Computed values

| Crystal | Space group | Case | Method | Remark | Result | measured |
|---|---|---|---|---|---|---|
| ZrPtGe2 | Pmn21 | (010) surface, 18.6 Å film | PET-MAD-S 1.6 (machine-learned potential) | - | surface energy 1.24 J/m2 | - |
| hexagonal BaTiO3 | P63/mmc, No. 194 | In-on-Ti substitution (In_Ti) (site 2 of 2), 1/6 substitution | DFT (PBE) | doubtful: the moment doesn't fit the electron count, so bands are partly filled on this k-mesh | net spin moment of the cell 0.897 μB; largest spin moment on one atom 0.095 μB | - |
| PtNi3 intermetallic | C2/c, No. 15 | (001) facet, 5.5 Å thick film | DFT (PBE) | - | work function 5.07 eV | - |
| zirconium tin sulfide (ZrSn2S6) | - | two-dimensional crystal | HSE06 hybrid DFT | - | calculated widest gap near the Fermi level 1.891 eV; calculated gap between filled and empty levels 1.891 eV | - |
| InGa2Al3N6 | P1 | neutral Ga vacancy (site 1 of 2), 24-atom cell, from the pure elements | PET-OMat-S (machine-learned potential) | - | formation energy 6.96 eV | - |
| delta′-Ti2N | I41/amd | Cl substituting for N, 1 in 10 | r2SCAN meta-GGA | - | density of states within about 0.4 eV of the Fermi level 0.491 states/eV per atom | - |
| B2NP | R3m, No. 160 | (11-20) facet, 8.7 Å thick film | DFT (PBE) | - | ionization potential 4.83 eV | - |
| Bi4P4TeS5 | P2/m, No. 10 | - | r2SCAN meta-GGA | - | calculated band gap 0.00 eV | - |
| As2Se3 | C2/m | - | PBE+D3(BJ) | - | mean distance from Se to its 3 nearest neighbours 2.635 Å | - |
| In3GaP3As | Pm, No. 6 | - | revPBE+D3(BJ) | doubtful: it includes the strain energy of another functional's geometry | energy of mixing from In4P3As and Ga4P3As in the Amm2 structure 19.06 meV/atom | - |
| barium calcium fluoride (BaCa2F6) | P-3m1, No. 164 | - | SevenNet-l3i5 (machine-learned potential) | - | bulk modulus 68 GPa | - |
| tin platinum selenide (SnPtSe4) | P2/m, No. 10 | two-dimensional crystal, 2 layers thick | PBE+D3(BJ) | - | cleavage energy 0.50 J/m2 | - |
| SnGeSiN4 | Pm, No. 6 | - | revPBE+D3(BJ) | - | calculated widest gap near the Fermi level 1.668 eV; calculated gap between filled and empty levels 1.668 eV | - |
| alpha-cristobalite SiO2 | P43212 | (001) surface, 5.3 Å film | DFT (PBEsol) | - | surface energy 2.04 J/m2 | SiO2 (phase not stated): mean surface energy = 0.287 J/m² (surface free energy in vacuo) |
| Bi2InSbTe6 | Cm, No. 8 | two-dimensional crystal, 2 layers thick | DFT-LDA | doubtful | electron affinity 5.03 eV | - |
| lead tin oxide (PbSnO2) | I-4m2, No. 119 | - | r²SCAN+rVV10 | - | formation energy -1.37 eV/atom | - |
| HfZrO4 | I41/a | Cu substituting for Hf, 1 in 4 | DFT (PBEsol) | - | net spin moment of the cell 1 μB; largest spin moment on one atom 0.325 μB | - |
| C40 NbSi2 | P6422, No. 181 | (0001) facet, 6.6 Å thick film | DFT-LDA | doubtful: it includes the strain energy of another functional's geometry | surface energy 2.61 J/m2 | - |
| barium strontium chloride (BaSr2Cl6) | P-6, No. 174 | - | DFT (PBEsol) | - | bulk modulus 42 GPa | - |
| HfSiO4 | P21, No. 4 | B-on-Si substitution (B_Si) (site 1 of 2), 1/4 substitution | HSE06 hybrid DFT | - | calculated widest gap near the Fermi level 4.038 eV; calculated gap between filled and empty levels 1.837 eV; net spin moment of the cell 1 μB; largest spin moment on one atom 0.344 μB | undoped HfSiO4 (amorphous): band gap = 6.0 eV |
| tantalum vanadium nitride (TaV2N3) | P-6m2, No. 187 | O-on-N substitution (O_N) (next to 6 V), dopant: O, 16.7% | DFT-LDA | - | lattice constant a 2.790 Å; lattice constant c 8.093 Å; mean distance from the doped site to its 6 nearest neighbours 2.094 Å; change in volume per atom 0.613 % | - |
| Nb8As3P5 | Cm, No. 8 | - | DFT (PBEsol) | - | density of states within about 0.4 eV of the Fermi level 0.265 states/eV per atom | - |
| titanium tungsten nitride (TiWN2) | Pmm2, No. 25 | - | r2SCAN meta-GGA | - | calculated gap between filled and empty levels 0.000 eV | - |
| ScCu2PS2 | I4/mmm, No. 139 | (100) facet, 7.3 Å thick film | DFT (PBE) | doubtful: it includes the strain energy of another functional's geometry | surface energy 0.64 J/m2 | - |
| TaPO | P21/c, No. 14 | - | SevenNet-0 (machine-learned potential) | - | volume 14.5 Å³/atom | - |
| gold aluminum selenide (AuAlSe2) | Pmn21, No. 31 | - | HSE06@PBE | - | calculated band gap 0.97 eV | - |
| SiC2 | P-3m1, No. 164 | (11-20) facet, 7.3 Å thick film | RPBE | doubtful: it includes the strain energy of another functional's geometry | surface energy 1.52 J/m2 | - |
| platinum silicide (Pt2Si3) | P63/mmc, No. 194 | (0001) facet, 18.0 Å thick film | DFT (PBEsol) | - | mean distance to the nearest neighbour 2.437 Å; distance between the film's outermost nuclei 15.98 Å; shortest distance between two atoms 2.345 Å | - |
| tantalum tungsten molybdenum phosphide (TaWMo2P4) | Amm2, No. 38 | neutral W on the Mo site (W_Mo) (site 1 of 2), supercell of 24 atoms | r2SCAN meta-GGA | - | density of states within about 0.4 eV of the Fermi level 0.418 states/eV per atom | - |
| cesium rubidium nickel chloride (CsRbNi2Cl6) | P-6m2, No. 187 | - | MACE-MPA-0+D3(BJ) (machine-learned potential) | - | transverse speed of sound in a polycrystal 1.778 km/s; elastic Debye temperature 199.3 K | - |
| P | Cmce, No. 64 | neutral P interstitial (P_i), supercell of 48 atoms | PBE+D3(BJ) | - | largest shift of a host atom 0.398 Å | - |
| Sc5GaN6 | C2/m | - | DFT (PBE) | - | formation energy -1.57 eV/atom | - |